DFT results

[r²SCAN] amorphous In-Ga-Zn-O (In:Ga:Zn = 10:1:1), In atom (with a share of the trapped electrons; neighbours O at 2.16, 2.17, 2.25, 2.30 and 2.39 Å; nearest metal In at 2.89 Å; 4.62 Å from the defect) at interstitial H (charge -1; as a hydroxyl; nearest metals Ga at 2.5 Å, In at 2.7 Å, In at 2.9 Å, In at 2.9 Å and In at 2.9 Å) (remark: not checked against measurements; a learned potential made the glass; metals trap two of the electrons, and in HSE06 such forms are almost never as stable as charge +1; without the cell's charged background, about 0.2 eV higher per unit of positive charge; with the core hole its sign may differ): ΔEB(In 1s, initial state) with respect to the pristine-film In average = 0.31 eV, initial-state contribution to the In 1s binding energy shift, referenced to the same atom with no defect present = 0.29 eV
[r²SCAN] In-Ga-O in the amorphous phase (In:Ga at. ratio 1:5), In atom (bonded to 6 O; 3.98 Å from the defect) at an O vacancy with two H 4.0 and 5.8 Å away (charge +2; as one H on metal and a hydroxyl; the missing O was bonded to 3 Ga; the metals nearest to the vacant site are Ga at 2.1 Å, Ga at 2.2 Å, Ga at 2.6 Å, Ga at 2.8 Å and Ga at 3.0 Å) (remark: not checked against measurements; a learned potential made the glass; includes a lasting rearrangement of the glass; without the cell's charged background, about 0.2 eV higher per unit of positive charge; with the core hole its sign may differ): ΔEB(In 1s, initial state) with respect to the pristine-film In average = -0.17 eV, initial-state contribution to the In 1s binding energy shift, referenced to the same atom with no defect present = 0.22 eV
[r²SCAN] amorphous In-Zn oxide (In:Zn = 5:1), In atom (bonded to 5 O; 3.39 Å from the defect) at an O vacancy holding one H (charge +1; as H on metal; the missing O was bonded to 3 In; nearest metals In at 2.0 Å, In at 2.3 Å, In at 2.3 Å, Zn at 3.0 Å and In at 3.4 Å) (remark: not checked against measurements; a learned potential made the glass; without the cell's charged background, about 0.2 eV higher per unit of positive charge; with the core hole its sign may differ): ΔEB(In 1s, initial state) with respect to the pristine-film In average = 0.30 eV, initial-state contribution to the In 1s binding energy shift, referenced to the same atom with no defect present = 0.02 eV
[r²SCAN] In-Ga-O in the amorphous phase (In:Ga at. ratio 2:1), In atom (bonded to 5 O; 3.91 Å from the defect) at interstitial H (charge -1; as H on metal; nearest metals In at 1.8 Å, In at 2.0 Å, Ga at 2.4 Å, Ga at 3.3 Å and Ga at 3.6 Å) (remark: not checked against measurements; a learned potential made the glass; usually not the lowest form at this charge; without the cell's charged background, about 0.2 eV higher per unit of positive charge; with the core hole its sign may differ): ΔEB(In 1s, initial state) with respect to the pristine-film In average = 0.30 eV, initial-state contribution to the In 1s binding energy shift, referenced to the same atom with no defect present = 0.19 eV
[r²SCAN] amorphous In-Zn oxide (In:Zn = 1:1), In atom (bonded to 5 O; 2.91 Å from the defect) at an O vacancy (charge 0; the missing O was bonded to 1 In and 3 Zn; nearest metals In at 1.9 Å, Zn at 2.0 Å, Zn at 2.3 Å, Zn at 2.4 Å and In at 2.9 Å) (remark: not checked against measurements; a learned potential made the glass; it may ionize in a larger cell; with the core hole its sign may differ): ΔEB(In 1s, initial state) with respect to the pristine-film In average = -0.08 eV, initial-state contribution to the In 1s binding energy shift, referenced to the same atom with no defect present = 0.05 eV
[r²SCAN] InGaZnO4 (amorphous, low density, 5.53 g/cm³), In atom (bonded to 5 O; 2.36 Å from the defect) at an O vacancy (charge +2; the missing O was bonded to 1 In, 1 Ga and 2 Zn; nearest metals Zn at 1.5 Å, Ga at 2.3 Å, In at 2.4 Å, Ga at 3.2 Å and Zn at 3.3 Å) (remark: not checked against measurements; a learned potential made the glass; without the cell's charged background, about 0.2 eV higher per unit of positive charge; with the core hole its sign may differ): ΔEB(In 1s, initial state) with respect to the pristine-film In average = 0.27 eV, initial-state contribution to the In 1s binding energy shift, referenced to the same atom with no defect present = 0.41 eV
[r²SCAN] In-Ga-O in the amorphous phase (In:Ga at. ratio 1:1), In atom (bonded to 6 O; to 5 O without the defect; 3.62 Å from the defect) at an O vacancy (charge +2; the missing O was bonded to 3 In and 1 Ga; nearest metals In at 2.4 Å, In at 2.4 Å, Ga at 2.5 Å, In at 2.6 Å and Ga at 3.1 Å) (remark: not checked against measurements; a learned potential made the glass; includes a lasting rearrangement of the glass; without the cell's charged background, about 0.2 eV higher per unit of positive charge; with the core hole its sign may differ): ΔEB(In 1s, initial state) with respect to the pristine-film In average = 0.06 eV, initial-state contribution to the In 1s binding energy shift, referenced to the same atom with no defect present = 0.04 eV
[r²SCAN] In-Ga-O in the amorphous phase (In:Ga at. ratio 1:2), In atom (with a share of the trapped electrons; neighbours O at 2.13 and 2.17 Å; nearest metal Ga at 2.98 Å; 1.79 Å from the defect) at an O vacancy (charge 0; the missing O was bonded to 2 In and 2 Ga; nearest metals In at 1.8 Å, Ga at 2.1 Å, Ga at 2.1 Å, In at 2.6 Å and Ga at 3.3 Å) (remark: not checked against measurements; a learned potential made the glass; with the core hole its sign may differ): ΔEB(In 1s, initial state) with respect to the pristine-film In average = 0.21 eV, initial-state contribution to the In 1s binding energy shift, referenced to the same atom with no defect present = -0.24 eV
[r²SCAN] In-Ga-O in the amorphous phase (In:Ga at. ratio 3:1), In atom (bonded to 6 O; 3.05 Å from the defect) at interstitial H (charge +1; as a hydroxyl; nearest metals In at 2.5 Å, In at 2.7 Å, In at 2.9 Å, In at 3.0 Å and In at 3.1 Å) (remark: not checked against measurements; a learned potential made the glass; without the cell's charged background, about 0.2 eV higher per unit of positive charge; with the core hole its sign may differ): ΔEB(In 1s, initial state) with respect to the pristine-film In average = -0.10 eV, initial-state contribution to the In 1s binding energy shift, referenced to the same atom with no defect present = 0.32 eV
[r²SCAN] In-Zn-O in the amorphous phase (In:Zn at. ratio 2:1), In atom (bonded to 4 O and 1 H; to 5 O without the defect; 2.08 Å from the defect) at an O vacancy holding two H (charge +2; as one H on metal and a hydroxyl; the missing O was bonded to 3 In and 1 Zn; nearest metals In at 2.1 Å, In at 2.1 Å, In at 2.6 Å, Zn at 2.9 Å and In at 3.2 Å) (remark: not checked against measurements; a learned potential made the glass; without the cell's charged background, about 0.2 eV higher per unit of positive charge; with the core hole its sign may differ): ΔEB(In 1s, initial state) with respect to the pristine-film In average = 0.07 eV, initial-state contribution to the In 1s binding energy shift, referenced to the same atom with no defect present = 0.42 eV
[r²SCAN] In-Zn-O in the amorphous phase (In:Zn at. ratio 1:2), In atom (bonded to 5 O; 2.56 Å from the defect) at an O vacancy holding one H (charge -1; as H on metal; the missing O was bonded to 1 In and 3 Zn; nearest metals Zn at 1.9 Å, Zn at 2.1 Å, In at 2.3 Å, Zn at 2.4 Å and Zn at 2.8 Å) (remark: not checked against measurements; a learned potential made the glass; it may ionize in a larger cell; metals trap two of the electrons, and in HSE06 such forms are almost never as stable as charge +1; without the cell's charged background, about 0.2 eV higher per unit of positive charge; with the core hole its sign may differ): ΔEB(In 1s, initial state) with respect to the pristine-film In average = 0.03 eV, initial-state contribution to the In 1s binding energy shift, referenced to the same atom with no defect present = -0.05 eV
[r²SCAN] amorphous In-Ga-Zn-O (In:Ga:Zn = 2:1:2), In atom (bonded to 6 O; 3.98 Å from the defect) at an O vacancy (charge +2; the missing O was bonded to 2 In, 1 Ga and 1 Zn; nearest metals Ga at 1.6 Å, Zn at 2.1 Å, In at 2.6 Å, In at 2.8 Å and Zn at 3.4 Å) (remark: not checked against measurements; a learned potential made the glass; without the cell's charged background, about 0.2 eV higher per unit of positive charge; with the core hole its sign may differ): ΔEB(In 1s, initial state) with respect to the pristine-film In average = -0.09 eV, initial-state contribution to the In 1s binding energy shift, referenced to the same atom with no defect present = 0.13 eV
[r²SCAN] amorphous In-Ga-Zn-O (In:Ga:Zn = 2:3:1), In atom (bonded to 4 O; to 5 O without the defect; 2.62 Å from the defect) at an O vacancy holding two H (charge +2; as one H on metal and a hydroxyl; the missing O was bonded to 1 In and 2 Ga; nearest metals Ga at 1.8 Å, In at 2.2 Å, Ga at 2.5 Å, Ga at 3.4 Å and Ga at 3.8 Å) (remark: not checked against measurements; a learned potential made the glass; without the cell's charged background, about 0.2 eV higher per unit of positive charge; with the core hole its sign may differ): ΔEB(In 1s, initial state) with respect to the pristine-film In average = 0.54 eV, initial-state contribution to the In 1s binding energy shift, referenced to the same atom with no defect present = 0.38 eV
[r²SCAN] amorphous In-Ga-Zn-O (In:Ga:Zn = 5:1:6), In atom (bonded to 6 O; 2.67 Å from the defect) at interstitial H (charge +1; as a hydroxyl; nearest metals Zn at 2.4 Å, Ga at 2.5 Å, In at 2.7 Å, In at 2.7 Å and In at 3.0 Å) (remark: not checked against measurements; a learned potential made the glass; includes a lasting rearrangement of the glass; without the cell's charged background, about 0.2 eV higher per unit of positive charge; with the core hole its sign may differ): ΔEB(In 1s, initial state) with respect to the pristine-film In average = 0.07 eV, initial-state contribution to the In 1s binding energy shift, referenced to the same atom with no defect present = -0.09 eV
[r²SCAN] amorphous In-Ga-Zn oxide (In:Ga:Zn = 4:1:1), In atom (with a share of the trapped electrons; neighbours O at 2.08, 2.18 and 2.32 Å; H at 2.19 Å; nearest metal In at 2.90 Å; 1.64 Å from the defect) at an O vacancy holding one H (charge -1; as H on metal; the missing O was bonded to 4 In; nearest metals In at 1.6 Å, In at 2.0 Å, In at 2.3 Å, In at 2.7 Å and In at 3.8 Å) (remark: not checked against measurements; a learned potential made the glass; it may ionize in a larger cell; metals trap two of the electrons, and in HSE06 such forms are almost never as stable as charge +1; without the cell's charged background, about 0.2 eV higher per unit of positive charge; with the core hole its sign may differ): ΔEB(In 1s, initial state) with respect to the pristine-film In average = 0.42 eV, initial-state contribution to the In 1s binding energy shift, referenced to the same atom with no defect present = 0.56 eV
[r²SCAN] amorphous In-Ga-Zn oxide (In:Ga:Zn = 1:2:1), In atom (with a share of the trapped electrons; neighbours O at 2.19 and 2.26 Å; nearest metal Zn at 2.93 Å; 2.32 Å from the defect) at an O vacancy holding one H (charge -1; as H on metal; the missing O was bonded to 1 In and 2 Zn; nearest metals Zn at 1.7 Å, Zn at 1.9 Å, In at 2.3 Å, Ga at 3.3 Å and Ga at 3.7 Å) (remark: not checked against measurements; a learned potential made the glass; metals trap two of the electrons, and in HSE06 such forms are almost never as stable as charge +1; without the cell's charged background, about 0.2 eV higher per unit of positive charge; with the core hole its sign may differ): ΔEB(In 1s, initial state) with respect to the pristine-film In average = 0.60 eV, initial-state contribution to the In 1s binding energy shift, referenced to the same atom with no defect present = 0.29 eV